{"compound": "Zr5Ge3", "space_group": "P63/mcm", "system": "substitutional Ta on the Zr site (Ta_{Zr}) (15-fold site), 1 in every 20 substituted", "method": "BEEF-vdW", "remark": "doubtful: it includes the strain energy of another functional's geometry", "substitution energy [eV]": 1.30}
{"compound": "LiFeCl4", "space_group": "I-4", "method": "HSE03", "computed band gap [eV]": 3.25}